{"formula": "adsorbate-free Ir(111)", "case": "band of the C-C stretch of CH bonded to two C and Ir (mixed with the skeletal bend at Ir bonded to two C and 9 Ir; the 3rd highest in wavenumber of 3 such; one mode per cell) at the reacting site after the step RuCp2 → Ru(C5H5)* + C5H5*, cell area 1.0 nm²", "xc": "rev-vdW-DF2", "remark": "not checked against measurements; the product may have lower forms", "infrared band strength per cell for out-of-plane polarisation [km/mol]": 0.8}